{"formula": "Heusler Cu₂HfAl", "xc": "PBEsol + Boltzmann transport", "remark": "the same calculation in r2SCAN missed its lab check", "ρph(295 K) [uOhm cm]": 13.3, "ρph(373 K) [uOhm cm]": 17.0, "ρph(673 K) [uOhm cm]": 31.1}
{"formula": "D022 Al3Ti", "sg": "I4/mmm", "xc": "r2SCAN + Boltzmann transport with electron-phonon scattering", "remark": "this method missed its lab check", "ρph along the a axis at 295 K [uOhm cm]": 9.16, "electrical resistivity due to phonon scattering at 295 K, current along c [uOhm cm]": 9.95, "phonon-limited electrical resistivity at 295 K from the direction-averaged conductivity [uOhm cm]": 9.41, "phonon-limited electron mean free path at 295 K, calculated as ρλ divided by the phonon-limited resistivity [nm]": 15.2}